the gas-phase dissociation AlF(OH) → AlF + OH / B2GP-PLYP-D3(BJ)//ωB97X-D3(BJ) (remark: not checked against measurements) / bond dissociation energy (BDE) at 0 K: 3.33 eV
the gas-phase dissociation NiF(OH) → Ni(OH) + F / r2SCAN-D4//ωB97X-D3(BJ) (remark: not checked against measurements) / bond dissociation energy (BDE) at 0 K: 5.32 eV
the gas-phase dissociation SiMe2I → SiMeI + CH3 / PBE0-D3(BJ)//ωB97X-D3(BJ) (remark: not checked against measurements) / bond dissociation energy (BDE) at 0 K: 2.55 eV
gas-phase dissociation HfCl4(NCMe) → HfCl3(NCMe) + Cl, NCMe: acetonitrile / PBE0-D3(BJ)//ωB97X-D3(BJ) (remark: not checked against measurements) / bond dissociation energy (BDE) at 0 K: 4.49 eV
the gas-phase dissociation MoH2Cl2 → MoH2Cl + Cl / r2SCAN-D4//ωB97X-D3(BJ) (remark: not checked against measurements) / bond dissociation energy (BDE) at 0 K: 4.10 eV
reaction SrO(g) → Sr(g) + O(g) / PBE0-D3(BJ)//ωB97X-D3(BJ) (remark: not checked against measurements) / bond dissociation energy (BDE) at 0 K: 4.23 eV
gas-phase dissociation Ru(Me-amd)(CO) → Ru(CO) + Me-amd, Me-amd: N,N'-dimethylacetamidinato / ωB97M-V//ωB97X-D3(BJ) (remark: not checked against measurements) / bond dissociation energy (BDE) at 0 K: 3.42 eV
gas-phase dissociation AlMe2(nPr) → AlMe2 + nPr / B2GP-PLYP-D3(BJ)//ωB97X-D3(BJ) (remark: not checked against measurements) / bond dissociation energy (BDE) at 0 K: 3.25 eV
reaction SiHCl3(g) → SiCl3(g) + H(g) / r2SCAN-D4//ωB97X-D3(BJ) (remark: not checked against measurements) / bond dissociation energy (BDE) at 0 K: 3.68 eV
gas-phase dissociation InH3(SMe2) → InH3 + Me2S / B2GP-PLYP-D3(BJ)//ωB97X-D3(BJ) (remark: not checked against measurements) / bond dissociation energy (BDE) at 0 K: 0.70 eV
gas-phase dissociation AlCl2(NEt2) → AlCl(NEt2) + Cl / PBE0-D3(BJ)//ωB97X-D3(BJ) (remark: not checked against measurements) / bond dissociation energy (BDE) at 0 K: 4.96 eV
reaction YF2(g) → YF(g) + F(g) / r2SCAN-D4//ωB97X-D3(BJ) (remark: not checked against measurements) / bond dissociation energy (BDE) at 0 K: 6.73 eV
gas-phase dissociation Si(OH)3(OMe) → Si(OH)3 + OCH3 / CCSD(T)//ωB97X-D3(BJ) (remark: not checked against measurements) / bond dissociation energy (BDE) at 0 K: 5.40 eV
reaction CF3COF(g) → CF2CFO(g) + F(g), parent molecule: trifluoroacetyl fluoride / PBE0-D3(BJ)//ωB97X-D3(BJ) (remark: not checked against measurements) / bond dissociation energy (BDE) at 0 K: 4.71 eV
the gas-phase dissociation SiBr(NMe2)2 → Si(NMe2)2 + Br / PBE0-D3(BJ)//ωB97X-D3(BJ) (remark: not checked against measurements) / bond dissociation energy (BDE) at 0 K: 2.41 eV
gas-phase dissociation GaMe2Cl → GaMe2 + Cl / B2GP-PLYP-D3(BJ)//ωB97X-D3(BJ) (remark: not checked against measurements) / bond dissociation energy (BDE) at 0 K: 4.70 eV